## a-InGaZnO<sub>4</sub>, Zn atom (bonded to 4 O and 1 H; to 4 O without the defect; 1.83 Å from the defect) at interstitial H (charge -1; as H on metal; nearest metals Ga at 1.6 Å, Zn at 1.8 Å, Ga at 2.9 Å, In at 3.0 Å and Ga at 3.2 Å)
r2SCAN results
remark: not checked against measurements; a learned potential made the glass; usually not the lowest form at this charge; without the cell's charged background, about 0.2 eV higher per unit of positive charge; with the core hole its sign may differ
initial-state Zn 1s binding-energy shift (relative to its element's mean in the defect-free film): 0.13 eV
initial-state Zn 1s binding-energy shift (relative to the same atom without the defect): 0.01 eV